| Crystal | Symmetry | System | Functional | Remark | Result |
|---|---|---|---|---|---|
| bare rutile TiO2(110) | - | ordered monolayer of the alcohol C10H5F17O (R-OH → RO* + H*, R = 1H,1H,2H,2H-perfluorodecyl, H* on a surface anion) | BEEF-vdW on rev-vdW-DF2 geometries | this kind of calculation missed its lab check; sensitive to the slab's thickness; at one density or more, protons moved, so the layer isn't quite the equation's product | packing density with the lowest energy per molecule (out of 2.09, 2.61 and 3.49) 3.49 molecules/nm² |
| decomposition of SiH2I2* to SiH2I* + I* over silicon-terminated Mo3Si(110) with preadsorbed bromine (7.4 atoms/nm²) | - | 1.35 nm² of surface per periodic cell | harmonic transition-state theory on r2SCAN+rVV10//rev-vdW-DF2 | the same calculation in rev-vdW-DF2 missed its lab check on clean surfaces' barriers; the layer rearranges into a higher form than its reference, and a lower one may exist; any barrier to entering the layer is left out | log10 of the reaction probability per collision from the gas (300 °C, if the layer doesn't block it) -17.2 |
| Hf0.5Zr0.5O2 (tetragonal, P42/nmc) with 6.25% of the anions replaced by Se | - | fully relaxed Hf16Zr16O60Se4 supercell, one special quasi-random structure | r2SCAN+rVV10 | this method missed its lab check; the tetragonal cell is distorted, and is tetragonal only on average | energy relative to the polar Pca21 phase 39.7 meV per formula unit |
| InGaZnO4 (amorphous) | - | O atom (bonded to 1 In, 2 Ga and 1 Zn; 2.66 Å from the defect) at an O vacancy holding one H (charge -1; as H on metal; the missing O was bonded to 2 In and 1 Zn; nearest metals In at 1.8 Å, In at 1.9 Å, Zn at 2.2 Å, Ga at 2.8 Å and Ga at 3.0 Å) | r2SCAN meta-GGA | such values missed their lab check; a learned potential made the glass; the structure isn't a minimum in HSE06; it may ionize in a larger cell; metals trap two of the electrons, and in HSE06 such forms are almost never as stable as charge +1; the sign means little, as η is near 1 | quadrupole coupling C_Q of ¹⁷O 3.55 MHz; field-gradient asymmetry η 1 |
| cubic C | #227 | As_C–C_i complex, charge +2, spin 1/2, about Cs symmetry, nucleus: C with 3 C at 1.52 to 1.53 Å and 1 As at 1.81 Å, 4.11 Å from the atom with the most spin | PBEsol on HSE06 geometries | - | isotropic ¹³C hyperfine coupling a 19.9 MHz; axial ¹³C hyperfine coupling b (A∥ = a + 2b) 5.02 MHz; net spin on the atom (in its Voronoi cell) 0.039 electrons |
| the reaction AlH(CH3)Cl* → Al(CH3)Cl* + H* on Al/Ru-terminated RuAl(110) | - | - | rev-vdW-DF2 | this method missed its lab check | activation barrier from the adsorbed reactant 0.04 eV; energy of the transition state relative to the gas-phase reactant -2.88 eV |
| N on O's site with added F near the interface of amorphous HfO2 on amorphous In2O3 | - | 5.5 Å into the amorphous In2O3 from interface 1 | r2SCAN meta-GGA | one site in one model; one charge is only metastable; includes a wider rearrangement of the stack; an unsure charge correction; its depth differs with its charge; the same calculation in HSE06 missed its lab check | transition level above valence band of amorphous In2O3 (+6/+5) 2.19 eV |
| initially bare α-MoO3(010), after replacing 0.8 O per nm² by S | - | reaction O(surface) + 1/2 S2(g) → S(surface) + 1/2 O2(g), 1.29 nm² cell | HSE06//r2SCAN+rVV10 | not checked against measurements; the slab may be too thin | mean reaction energy (from zero up to this coverage) 1.62 eV |
| α-cristobalite SiO2(101) surface with 4.9 single silanol groups per nm² | - | band of the rock of CH3 bonded to C (mixed with the rock of CH2 bonded to C and O; the 3rd highest in wavenumber of 3 such; 3 modes per cell) at the reacting site after the step O-H* + Hf(OEt)4 → O-Hf(OEt)3* + EtOH, cell covering 1.6 square nanometres | rev-vdW-DF2 | such values missed their lab check in r2SCAN+rVV10; the product may have lower forms | harmonic wavenumber (intensity-weighted mean) 780 cm-1 |
| a free-standing (110) film of 6 cation layers cut from rutile (P42/mnm) TiO2 | - | 2×1 cell, bare, doped with 1 Ce for Ti per 38 Å² cell, dopants in the middle layers | one-shot HSE06 on r2SCAN+rVV10 orbitals and geometries | not checked against measurements; one-shot gaps come out too wide in this compound; the k-mesh can miss a band edge | electron affinity (face with the higher vacuum level) 4.66 eV; electron affinity (face with the lower vacuum level) 4.23 eV; theoretical band gap (counting any surface states) 3.8 eV |
| single Pt adatom on bare W-terminated WC(0001) | - | - | r2SCAN+rVV10 | this method missed its lab check on metal adatoms | adsorption energy from the free atom (negative if bound) -6.700 eV |
| aqueous Si–N hydrolysis (cluster: Si(CH3)(OH)2-NHSiH3, model for: SiCN, reagent: H2O, assisting species: NH3) | - | 3 extra explicit H2O, [etchant] = 1 M, associative pathway | r2SCAN-D4/SMD//B3LYP-D4 | this method missed its lab check; the change with temperature is unreliable; ωB97M-V's Si-N barriers are far below those from measured etch rates | log10 of the Eyring rate per bond in s⁻¹ (80 °C, 1 mol/L of etchant) 1.3 |
| bare (-111) surface of monoclinic HfO2 | - | reaction WF5* → WF4* + F* (further dissociation; following WF6 → WF5* + F*; the grafted W is bonded to two O of the surface), cell cross-section 1.31 nm² parallel to the surface | r2SCAN+rVV10 | not checked against measurements | reaction energy -0.71 eV; reaction energy (to the product, at the best site found) -1.70 eV |
| (La, Li) co-doped BaTiO3 perovskite (1 La and 1 Li on Ba sites per 8 f.u.) | - | most favorable arrangement found, cell and ions relaxed, space group P4mm, referred to pseudo-cubic axes a ≤ b ≤ c | DFT-LDA | the same calculation in PBEsol on the r2SCAN+rVV10 structure missed its lab check | optical permittivity along a 6.45; optical permittivity along b 6.45; optical permittivity along c 5.90 |
| Co replacing Si at the (131) twin boundary of C54-type TiSi2 | - | coverage of 1.37 solute atoms per nm², with c the longest axis and a the shortest | PBEsol + Landauer transport | the same calculation in r2SCAN missed its lab check on pure metals' clean boundaries; may not be converged | specific resistance added to the clean boundary's 0.020 fΩ m²; specific resistance 1.94 fΩ m²; mean electron reflection probability 54.7 %; Landauer conductance per area 0.2822 ×10¹⁵ S/m² |
| reactant complex (RC) of the protolysis Sc(CH3O)2Br(g) + CH3OH(g) → Sc(CH3O)3(g) + HBr(g) | - | singlet state | ωB97M-V//ωB97X-D3(BJ) | not checked against measurements | enthalpy at 298 K relative to the separated reactants -109.6 kJ/mol |